{"formula": "MgZnGa", "sg": "P-6m2, no. 187", "case": "point defect Ag_Zn, 1 in 12", "xc": "r2SCAN+D3(BJ)", "DOS near E_F (about ±0.4 eV) [states/eV per atom]": 0.263}
{"formula": "Ba2Zn3In4Sn", "sg": "P-4m2", "case": "neutral Zn vacancy (5-fold site), 30-atom cell", "xc": "r2SCAN meta-GGA", "mean outward NN displacement Δr around the defect [Å]": -0.439, "maximum host-atom displacement [Å]": 2.399}